We ran PBEsol on Zn₂MgSe₃ [#164] and found that its lowest optical-branch frequency at the BZ center (negative for an imaginary mode) is -45.87 cm-1.

We ran r2SCAN on Ba2HfTiRh2P4 [C222] and found that its volume is 21.5 Å3/atom.

We ran optB88-vdW on SnTa₂ [#139] and found that its lowest optical-branch frequency at the BZ center (negative for an imaginary mode) is 144.3 cm-1.

When Pb₃BaO₄ [#107] (+1.5% uniaxial strain along [100]) is calculated with r2SCAN, the E(ε) − E(0) is 1.257 meV/atom and the uniaxial stress (+ tensile, − compressive) is 1.271 GPa.